Calculated properties

Task: estimate the HSE result for In₆PAs₅ (space group C222) (+2% (100) biaxial strain).
Answer: calculated direct band gap 0.280 eV

Q: What does WC give for MoNi₅Si₆ (space group P4mm)?
A: The volume is 11.9 A^3/atom.

Q: What does GGA-PBEsol give for Li₃PSSe₃ (space group Cm)?
A: The ⟨d⟩ from the Li site to its 4 NNs is 2.522 Å.

Task: estimate the optB88-vdW result for SrRu₂Se₆ (space group P3̄1m).
Answer: density of states within about 0.2 eV of the Fermi energy 0.428 states/eV per atom

Task: estimate the DFT-LDA result for Li₆PO₅I (space group F4̄3m) (+1% (001) biaxial strain).
Answer: average electron effective mass 0.53 mₑ

As measured, unstrained RbF (cubic NaCl, Fm-3m) has a band gap of 10.0 eV.
Q: What does HSE06@PBE give for B1 rubidium fluoride (under uniaxial strain of +1% in the [001] direction)?
A: The calculated bandgap energy is 7.76 eV.

Task: estimate the HSE12s result for CaYLi₂Pb₂ (space group P3̄m1).
Answer: calculated bandgap energy 0.00 eV

Task: estimate the optB86b-vdW result for Ru₇PtNi₂ (space group P3m1).
Answer: density of states within about 0.2 eV of the Fermi energy 1.081 states/eV per atom

Task: estimate the GGA-PBEsol result for In2Al3N5 (space group C2/m) (+2% biaxial strain in the (001) plane, other dimensions held) (remark: doubtful).
Answer: average electron effective mass 0.31 mₑ

Task: estimate the DD-r2SCANH result for Cd₃ZnS₄ (space group P4̄3m).
Answer: calculated bandgap energy 2.75 eV

Q: What does PET-OMat-S (machine-learned potential) give for MgLa₂NbO₆ (space group R3̄)?
A: The softest optical mode frequency at q = 0 (negative if unstable) is 51.94 cm-1.

Task: estimate the r2SCAN+rVV10 result for Re₃Se₂Te₄ (space group P6̄m2).
Answer: volume 24.9 A^3/atom

Q: What does DFT-LDA give for Ti₄AlGa (space group Cmmm)?
A: The formation enthalpy is -0.32 eV/atom.

Task: estimate the LDA+U result for MnGeO₂ (space group Cmc2₁) (-1% (010) biaxial strain).
Answer: max. atomic spin moment ms 4.572 Bohr magnetons

Q: What does AM05 give for W₂Si₃Ge (space group Amm2) (under uniaxial strain of +2.4% in the [100] direction)?
A: The density of states within about 0.2 eV of the Fermi energy is 0.102 states/eV per atom, the E_strained − E_unstrained is 10.82 meV per atom and the uniaxial stress σ (positive in tension) is 10.36 GPa.

Task: estimate the GAM result for Ru₃Ge (space group Fm3̄m) (fixed Co₃Ge cell).
Answer: calculated bandgap energy 0.00 eV